Computed values

compound  symmetry  case  functional  remark  result
ordered NiGe<sub>0.125</sub>Si<sub>0.875</sub>  Cm  +1.6% biaxial strain in the (001) plane  r2SCAN  doubtful  strain energy E<sub>s</sub> 4.651 meV per atom
manganous iodide  -  nanosheet, -2% uniaxial strain along a shortest lattice vector  PBE  -  CBM depth below vacuum 4.1 eV
GeSnO4  P21/c  +1.6% biaxial strain in the (001) plane, other dimensions held  rigid-ion Morse (force field)  without LO-TO splitting  ω<sub>max</sub>(Γ) 873 1/cm
RuNbN<sub>2</sub>Br<sub>2</sub>  P-6m2  -  PBE  doubtful: it includes the strain energy of another functional's geometry  E<sub>form</sub> 0.1 eV/atom
C15 Mo<sub>2</sub>Zr  -  +0.8% uniaxial strain along [110]  EAM (force field)  -  strain energy E<sub>s</sub> 0.846 meV per atom; longitudinal stress in uniaxial tension (+) or compression (−) 1.863 GPa
La2GeCl2  R-3m  -  r²SCAN+D3(BJ)  -  E<sub>form</sub> -2.0 eV/atom
AlCuCo<sub>6</sub>  P4/mmm  -  MACE-MPA-0 (machine-learned potential)  -  E<sub>form</sub> 0.0 eV/atom
ordered Cd<sub>0.5</sub>Hg<sub>0.5</sub>Br<sub>2</sub>  -  nanosheet  PBEsol  -  IP 6.9 eV